Computed values

Calculations on cubic W7Al [Im-3m] with r2SCAN (remark: the magnetic order is undecided) yield a largest atomic moment of 0.07 μB, a magnetisation of 0.03 T, a size of the spin polarisation at Fermi level of 12 % and a lead of parallel spins over the best other order of 0.5 meV per magnetic atom.

With r2SCAN, we obtain for Zr3VFe8 [R3m] a density of 7.42 g/cm³, an energy above competing phases of 45 meV/atom, a cohesive energy of 5.06 eV/atom and a states at Fermi level of 0.82 per eV per atom.

Calculations on hexagonal Ca5V3O13 [P63/m] with HSE06, on the structure from r2SCAN yield an electronic permittivity of 3.23.

Calculations on tetragonal ordered Mg1.5Hg0.5Pt [P4/mmm] with phonons alone in r2SCAN, at 300 K yield a mean free path of electrons at 300 K in r2SCAN of 21.4 nm.